- magnesium zinc cadmium selenide Mg<sub>4</sub>ZnCdSe<sub>6</sub> (space group P1): LDA (remark: doubtful: it includes the strain energy of another functional's geometry) energy of mixing ΔE<sub>mix</sub> (reference states: Mg<sub>2</sub>CdSe<sub>3</sub> and Mg<sub>2</sub>ZnSe<sub>3</sub>, both in space group Cc) 2.204 meV/atom